DFT results

| formula | case | theory | remark | result |
|---|---|---|---|---|
| diamond (C) | Ba_C | DFT-r2SCAN | the spin is unsure | Ba local moment for q = +1 (PAW sphere) 0.09 μB; Ba local moment for q = -1 (PAW sphere) 0.10 μB |
| missing O atom with 2 F atoms added, near the boundary of amorphous HfO2 on amorphous InGaZn4O7 | 0.9 Å into the a-InGaZn4O7 from interface 2 | DFT-HSE06 | one site in one model; not checked against measurements | E_bind (>0 if bound) with respect to 2 separate F_i at 6.1 Å inside a-InGaZn4O7, EF at the a-InGaZn4O7 conduction-band minimum 2.44 eV |
| the reaction Al(C2H5)F2* → Al(C2H5)F* + F* on Al/Ir-terminated IrAl(110) | - | harmonic transition-state theory on rev-vdW-DF2 | this method missed its lab check on barriers | log10(k1/s⁻¹), forward step, T = 200 °C 5.8; log10(k1/s⁻¹), forward step, T = 300 °C 7.1; log10(k1/s⁻¹), forward step, T = 400 °C 8.0; base-10 logarithm of the per-site reverse rate constant in s⁻¹ at 300 °C and unit coverages 12.2; log10 of the reactive sticking coefficient at 300 °C 0.0 |
| bare, unpassivated (110) RuAl | C atom (in C11H22HfN3; bonded to 2 C and Hf, and to Al and Ru of the surface) of reacted HfCp(NMe2)3 (split into C11H22HfN3 (on Al and Ru) and H (on Ru)), 1.00 nm⁻² coverage | r²SCAN ΔSCF on r²SCAN+rVV10 geometries | not checked against measurements; other products may be lower | core-level C 1s binding-energy shift (relative to C bonded to H, 2 C and Hf in gaseous HfCp(NMe2)3, after adding the adsorbate-free surface's work function) -1.50 eV; initial-state part of the C 1s shift (relative to C bonded to H, 2 C and Hf in gaseous HfCp(NMe2)3, after adding the adsorbate-free surface's work function) 1.43 eV; final-state (screening) part of the C 1s shift (relative to C bonded to H, 2 C and Hf in gaseous HfCp(NMe2)3, after adding the adsorbate-free surface's work function) -2.93 eV |
| gaseous Al(PH3) | name: (phosphine)aluminium | ωB97M-V//ωB97X-D3(BJ) | - | Al 3p character of the excess-electron orbital in the relaxed anion 78 %; H 1s character of the excess-electron orbital in the relaxed anion 11 %; P 3p character of the excess-electron orbital in the relaxed anion 7 %; weight of the relaxed anion's excess-electron orbital outside the span of the occupied free-atom shells 4 %; r_rms of the extra electron's orbital in the relaxed anion 2.5 Å |
| amorphous InGaZnO4 of low density (4.75 g/cm³) | O atom (bonded to 1 In, 1 Ga and 1 Zn at 1.85 to 2.04 Å), defect-free, quenched sample 6 | HSE06 on r²SCAN geometries | such values missed their lab check; a learned potential made the glass | ¹⁷O quadrupole coupling constant (C_Q) 5.52 MHz |
| gaseous [WF5]2 | - | PBE0-D3(BJ) | a ground state's spin is unsure | permanent dipole moment 0.00 D; energy of the highest occupied molecular orbital -7.57 eV; computed energy difference between the LUMO and the HOMO 3.22 eV; zero point energy 63.2 kJ/mol; standard molar entropy at 298 K 532 J/(mol K); harmonic frequency of the mode with the highest IR intensity 705 cm-1 |
| the aqueous equilibrium [MoO3(OH)]⁻ + C3H4O4 ⇌ [MoO2(C3H2O4)(OH)(H2O)]⁻ | ligand, in any protonation state: malonate | PBE0-D3(BJ)/SMD//B3LYP-D4 with 12 explicit outer waters | not checked against measurements, and ωB97M-V/SMD's mean absolute error on binding constants is 1.8 log units | decimal logarithm of the equilibrium constant K at 25 °C -2.4 |
| the reaction CHCHCHCCCHO* → CHCHCHCCCO* + H* on Ru(10-11) | - | rev-vdW-DF2 | this method missed its lab check | forward activation barrier from the adsorbed reactant 1.03 eV |
| the gas-phase reaction Al(CH3CH(CH2)CH3)2(acac) → Al(CH3CH(CH2)CH3)(acac)(CH3) + CH3CHCH2 | acac: acetylacetonate | transition-state theory on ωB97M-V//PBE0-D3(BJ) with Lindemann falloff | this method missed its lab check on main-group rates | log10 of the first-order rate constant in s⁻¹ at 300 °C under 100 Pa of N2 -8.7 |
| gas-phase ion-pair formation e⁻ + cyclohexene → C6H9⁺ (SMILES [CH]1C=CCCC1) + H⁻ + e⁻ | - | CCSD(T)//ωB97X-D3(BJ) | not checked against measurements | 0 K thermochemical threshold energy 9.88 eV |
| the aqueous equilibrium [Fe(H2O)6]²⁺ + C3H3N2⁻ ⇌ [Fe(C3H4N2)(OH)(H2O)4]⁺ + H2O | ligand, in any protonation state: imidazole | r²SCAN-D4/SMD//B3LYP-D4 with no outer waters | the same calculation in ωB97M-V/SMD missed its lab check; the method's mean absolute error on like measurements is 8.8 log units | log₁₀ K_bind (25 °C) 12.8 |